At the DFT-LDA level, Ti9Zn3CN2 (P-3m1) (remark: doubtful: it includes the strain energy of another functional's geometry) shows a mixing enthalpy with respect to Pm-3m Ti3ZnN and Pm-3m Ti3ZnC of -1.917 meV atom⁻¹.